We ran LDA on tetragonal IrV and found that its bulk modulus B is 316 GPa.

When Zn2InBi2 intermetallic in No. 139 is calculated with GGA-PBEsol, the bulk modulus B is 40 GPa.

We ran GGA-PBEsol on Ca2Zn4AlGa3 intermetallic in No. 21 (same cell size and shape as Ca2Zn4AlSn3) and found that its bulk modulus B is 27 GPa.

We ran PET-OMat-S (machine-learned potential) on the zirconium niobium silicide Zr2Nb2Si3 in No. 12 and found that its bulk modulus B is 133 GPa.

When TaCu2 intermetallic in No. 139 is calculated with GGA-PBEsol, the bulk modulus B is 184 GPa.

We ran SevenNet-l3i5 (machine-learned potential) on the scandium carbide Sc3C in No. 167 and found that its bulk modulus B is 81 GPa.

We ran PET-MAD-S 1.6+D3(BJ) (machine-learned potential) on PbSSrTe in No. 160 and found that its bulk modulus B is 44 GPa.

When the calcium lutetium oxide CaLu2O4 in No. 227 is calculated with r²SCAN, the bulk modulus B is 130 GPa.

We ran Stillinger-Weber (force field) on the cadmium mercury zinc selenide CdHgZnSe3 in No. 156 and found that its bulk modulus B is 57 GPa.

We ran PET-MAD-S 1.6+D3(BJ) (machine-learned potential) on Al2As3In3P2 in No. 44 and found that its bulk modulus B is 66 GPa.

We ran BEEF-vdW on the cobalt gallium germanide Co2GaGe in No. 225 (same cell size and shape as Co2AlGe) and found that its bulk modulus B is 186 GPa.

We ran Hartree-Fock on CsF2H in No. 194 and found that its bulk modulus B is 14 GPa.

When FePtNi14 intermetallic in No. 38 is calculated with GGA-PBEsol, the bulk modulus B is 231 GPa.

When Rh4Co2In2BC in I4/mmm is calculated with GGA-PBEsol, the bulk modulus B is 224 GPa.

We ran r²SCAN on ScOs2 in Fd-3m (on the lattice of NpOs2) and found that its bulk modulus B is 175 GPa.

We ran MACE-MPA-0 (machine-learned potential) on the cesium manganese nickel chloride CsMnNiCl6 in No. 149 and found that its bulk modulus B is 18 GPa.

We ran PET-MAD-S 1.6 (machine-learned potential) on the silver mercury indium selenide AgHg2InSe4 in No. 40 and found that its bulk modulus B is 47 GPa.

When the hafnium titanium iron germanide Hf2TiFe4Ge4 in No. 71 is calculated with MACE-MPA-0 (machine-learned potential), the bulk modulus B is 156 GPa.

When ZnZrPd2 intermetallic in No. 194 (same cell size and shape as MgZrPd2) is calculated with r²SCAN, the bulk modulus B is 117 GPa.

When TiMnPd6 intermetallic in No. 123 is calculated with GGA-PBEsol, the bulk modulus B is 193 GPa.

We ran PET-OMAD-S (machine-learned potential) on the rubidium rhodium sulfide RbRhS2 in No. 160 and found that its bulk modulus B is 70 GPa.

When Cr2PtPdNi2 intermetallic in No. 123 is calculated with PET-OMat-S (machine-learned potential) (remark: not the ground state), the bulk modulus B is 192 GPa.

We ran SevenNet-l3i5 (machine-learned potential) on WCrPt2 intermetallic in No. 65 (remark: not the ground state) and found that its bulk modulus B is 284 GPa.

When B3Al5As3Sb5 in R3m is calculated with r²SCAN, the bulk modulus B is 71 GPa.

We ran PET-OMat-S (machine-learned potential) on the lanthanum indium tungsten oxide LaInWO6 in No. 149 and found that its bulk modulus B is 122 GPa.

When MgZr6Al intermetallic in No. 38 is calculated with EAM (force field), the bulk modulus B is 95 GPa.

We ran MACE-MPA-0 (machine-learned potential) on Mg2In2O5 in P63/mmc and found that its bulk modulus B is 122 GPa.

When the thallium magnesium bismuth iodide TlMgBiI6 in No. 149 is calculated with GGA-PBEsol, the bulk modulus B is 15 GPa.

We ran GGA-PBEsol on Ru2MoNiAl4 intermetallic in No. 99 and found that its bulk modulus B is 196 GPa.

We ran MACE-MPA-0 (machine-learned potential) on the yttrium scandium nitride YSc4N5 in No. 166 and found that its bulk modulus B is 181 GPa.

We ran PET-OMat-S (machine-learned potential) on MgSc2Ir in P4/mmm and found that its bulk modulus B is 60 GPa.

When LuTaS4 in P2/m (on the lattice of ScTaS4) is calculated with r2SCAN+D3(BJ), the bulk modulus B is 47 GPa.